Simulation summary

## an O vacancy with added H near the interface of Si4O5N2 on Si(001), 0.6 Å into the Si from interface 2
TASK results
remark: one site in one model; shallow levels aren't counted; a nearby site is lower; a lower state of another sort isn't counted
stable charge state at the Si VBM: 1 e
stable charge state at the Si CBM: -1 e

## a Si dangling bond (backed by three Si) with B in place of the Si near the interface of HfSiO4 on Si(001), 0.6 Å into the Si from interface 2, the lower (001) face of Si against HfSiO4
HSE06 results
remark: one site in one model; shallow levels aren't counted
stable charge state at the Si VBM: 0.00 e
stable charge state at the Si CBM: -1 e

## interstitial H near the Si(001)/SiO2 interface, 0.6 Å into the amorphous SiO2 from interface 1, bonded to 2 Si at charge +1, bonded to 1 Si at charge -1
TASK results
remark: one site in one model; shallow levels aren't counted; its rebonding leaves an atom further out short of a bond; its depth differs with its charge
stable charge state at the Si VBM: 1 e
stable charge state at the Si CBM: -1 e